First-principles data

formula; system; theory; remark; layer-projected DOS at the Fermi energy, cation layer 7 [per eV per cation]; layer-projected DOS at the Fermi energy, cation layer 8 [per eV per cation]
shorted metal-ferroelectric-metal structure of Pca2_1 HfO2(001) with B-terminated ZrB2(0001) as top and bottom electrodes; 8 cation layers thick, AlB2-type ZrB2 strained to match the film, single domain with abrupt interfaces, polarization relative to cubic fluorite, layers numbered along the polarization direction; r2SCAN+rVV10; not checked against measurements; 0.0027; 0.065
zero-bias MIM junction of FE Hf0.5Zr0.5O2(001) (Pca2_1) with W(110) on both sides; 8 cation planes thick, ordered alloy, bcc W strained to fit the film, abrupt single-domain model, polarization counted from cubic fluorite, with 1/6 O removed for each outermost cation at its top interface, polarized toward the top interface, planes counted from the interface that the polarization points away from; r2SCAN+rVV10; not checked against measurements; 0.011; 0.24